{"formula": "Al(110) + 8.9 Cl/nm² (adsorbed on the bare surface)", "case": "0.90 nm² supercell", "xc": "r²SCAN+rVV10", "remark": "a rebuilt layer, which a real surface needn't reach; from a provisional projection", "average Cl–Al ICOHP of added Cl bonded to 1 Al [eV]": -7.20, "avg. Cl-Al bond order from ICOBI, added Cl on 1 Al": 0.91}